{"compound": "CaHgB4O8", "space_group": "P-1, no. 2", "method": "the Bethe-Salpeter equation (on r2SCAN's bands)", "BSE binding energy of the lowest singlet exciton [eV]": 1.319, "splitting between the lowest singlet and the lowest bright exciton [meV]": 566, "offset above S1 of the lowest singlet exciton that is not optically dark [meV]": 566, "first bright exciton's total oscillator strength [per nm³]": 0.17, "polarization-maximized oscillator strength of the lowest bright excitonic transition [per nm³]": 0.5, "ΔEST [meV]": 455.8}
{"compound": "layered α-lithium aluminate", "system": "gap: G0W0", "method": "the Bethe-Salpeter equation (on r2SCAN's bands)", "BSE binding energy of the lowest singlet exciton [eV]": 0.779, "splitting between the lowest singlet and the lowest bright exciton [meV]": 0.000, "first bright exciton's total oscillator strength [per nm³]": 11.27, "ΔEST [meV]": 277.7}
{"compound": "Rb2(N3)Br", "space_group": "I4/mmm, no. 139", "system": "gap: HSE06", "method": "the Bethe-Salpeter equation (on r2SCAN's bands)", "BSE binding energy of the lowest singlet exciton [eV]": 3.418, "splitting between the lowest singlet and the lowest bright exciton [meV]": 2621, "offset above S1 of the lowest singlet exciton that is not optically dark [meV]": 2621, "ΔEST [meV]": 1069.9}
{"compound": "HgZnAsO4", "space_group": "P-1, no. 2", "method": "the Bethe-Salpeter equation (on r2SCAN's bands)", "BSE binding energy of the lowest singlet exciton [eV]": 0.718, "splitting between the lowest singlet and the lowest bright exciton [meV]": 0.000, "first bright exciton's total oscillator strength [per nm³]": 2.95, "polarization-maximized oscillator strength of the lowest bright excitonic transition [per nm³]": 8.9, "ΔEST [meV]": 520.2}
{"compound": "BaScO2F", "space_group": "P4/mmm, no. 123", "method": "the Bethe-Salpeter equation (on r2SCAN's bands)", "BSE binding energy of the lowest singlet exciton [eV]": 0.670, "splitting between the lowest singlet and the lowest bright exciton [meV]": 268, "offset above S1 of the lowest singlet exciton that is not optically dark [meV]": 0.000, "first bright exciton's total oscillator strength [per nm³]": 2.82, "polarization-maximized oscillator strength of the lowest bright excitonic transition [per nm³]": 4.2, "ΔEST [meV]": 61.7}
{"compound": "Rb2CuTaSe4", "space_group": "Fddd, no. 70", "method": "the Bethe-Salpeter equation (on r2SCAN's bands)", "BSE binding energy of the lowest singlet exciton [eV]": 0.651, "splitting between the lowest singlet and the lowest bright exciton [meV]": 92, "offset above S1 of the lowest singlet exciton that is not optically dark [meV]": 0.000, "first bright exciton's total oscillator strength [per nm³]": 0.20, "polarization-maximized oscillator strength of the lowest bright excitonic transition [per nm³]": 0.6, "ΔEST [meV]": 204.2}
{"compound": "RbAsS2", "space_group": "Cc, no. 9", "method": "the Bethe-Salpeter equation (on r2SCAN's bands)", "BSE binding energy of the lowest singlet exciton [eV]": 0.918, "splitting between the lowest singlet and the lowest bright exciton [meV]": 0.000, "first bright exciton's total oscillator strength [per nm³]": 1.34, "polarization-maximized oscillator strength of the lowest bright excitonic transition [per nm³]": 4.0, "ΔEST [meV]": 297.6}
{"compound": "scheelite-type SrMoO4", "space_group": "I41/a", "method": "the Bethe-Salpeter equation (on r2SCAN's bands)", "BSE binding energy of the lowest singlet exciton [eV]": 1.896, "splitting between the lowest singlet and the lowest bright exciton [meV]": 389, "first bright exciton's total oscillator strength [per nm³]": 0.27, "polarization-maximized oscillator strength of the lowest bright excitonic transition [per nm³]": 0.8, "ΔEST [meV]": 266.5}